{"compound": "tetragonal SnAlAu", "space_group": "P4/nmm", "method": "DFT-r2SCAN", "width of hyperbolic range [eV]": 0.00, "mean interband ε2 from 800 to 2500 nm": 32}
{"compound": "La6As2P3Te", "space_group": "C2/m", "method": "r²SCAN+rVV10", "states at Fermi level with spin-orbit coupling [per eV per atom]": 0.21}
{"compound": "monoclinic FeGeF4", "space_group": "C2/c", "method": "r²SCAN+U+rVV10", "largest spin moment within a sphere [μB]": 3.38}
{"compound": "monoclinic Ta3Te4Se2", "space_group": "C2/m", "method": "r²SCAN+rVV10", "reflectance (450 nm) [%]": 33, "reflectance (550 nm) [%]": 40, "reflectance (633 nm) [%]": 40, "reflectance (650 nm) [%]": 41}
{"compound": "rhombohedral SnGe4Te4Se", "space_group": "R3m", "method": "r²SCAN+rVV10", "shear modulus [GPa]": 26.6, "Young's modulus [GPa]": 64.6, "Poisson ratio": 0.21, "density [g/cm³]": 6.09, "hydrostatic bulk modulus [GPa]": 34.7, "universal anisotropy index": 2.7}
{"compound": "orthorhombic VSnF4", "space_group": "Cmmm", "method": "r²SCAN+U shifted to the HSE06 gap", "refractive index at 589 nm (along a)": 1.81, "refractive index at 589 nm (along b)": 1.79, "refractive index at 589 nm (along c)": 1.96}
{"compound": "orthorhombic CoCu2O3", "space_group": "Pmmn", "method": "r²SCAN+U", "shear modulus [GPa]": 49.3, "Young's modulus [GPa]": 129, "Poisson ratio": 0.31, "density [g/cm³]": 6.39, "hydrostatic bulk modulus [GPa]": 98.3, "universal anisotropy index": 1.4}
{"compound": "rhombohedral HfFeTl2O6", "space_group": "R3", "method": "r²SCAN+U", "mean Bader basin volume (Tl) [Å³]": 17.4, "mean Bader basin volume (Fe) [Å³]": 7.8, "mean Bader basin volume (Hf) [Å³]": 9.9, "mean Bader basin volume (O) [Å³]": 12.5}
{"compound": "monoclinic ScBe2KF8", "space_group": "C2/m", "method": "r²SCAN with spin–orbit coupling", "valence spin splitting [meV]": 0.00, "valence spin splitting coefficient α [eV Å]": 0.00, "conduction spin splitting [meV]": 0.00, "conduction spin splitting coefficient α [eV Å]": 0.00}
{"compound": "tetragonal ordered YSb0.8P0.2", "space_group": "I4/mmm", "method": "r²SCAN+rVV10", "absorption of a small sphere in water (400 to 700 nm) [μm²/μm³]": 12, "absorption of a small sphere in water (700 to 1350 nm) [μm²/μm³]": 4.7}
{"compound": "orthorhombic Pd5NbZr6", "space_group": "Immm", "method": "DFT-r2SCAN", "interband ε2 (3 eV)": 11, "interband ε2 (5 eV)": 10}
{"compound": "monoclinic Na2CeCO7P", "space_group": "P2_1/m", "method": "r²SCAN+U", "electrons per atom (filled shells, Ce 5d)": 1.1, "band centre from the valence band top (filled shells, Ce 5d) [eV]": -5.52, "electrons per atom (filled shells, Ce 4f)": 1.2, "band centre from the valence band top (filled shells, Ce 4f) [eV]": -0.32, "electrons per atom (filled shells, C 2p)": 1.4, "band centre from the valence band top (filled shells, C 2p) [eV]": -7.43}